DFT results

Within HSE06 on r²SCAN geometries, a Ga atom (bonded to 4 O; to 5 O without the defect; 3.88 Å from the defect) at interstitial H (charge -1; as H on metal; nearest metals Zn at 1.6 Å, In at 2.1 Å, Ga at 2.3 Å, Ga at 2.9 Å and Ga at 3.0 Å) in a-InGaZnO4 obtained at a quenching rate of 270 K ps⁻¹ (remark: such values missed their lab check; a learned potential made the glass; usually not the lowest form at this charge) is found to have a ⁷¹Ga QCC (C_Q) of 19.7 MHz.